First-principles data

| crystal | symmetry | method | E_hull (compound itself excluded from the hull) [meV per atom] |
|---|---|---|---|
| Ni19FeO20 | C2/m | r²SCAN+U | 9 |
| BeGeN₂ | #33 | r2SCAN meta-GGA | -161 |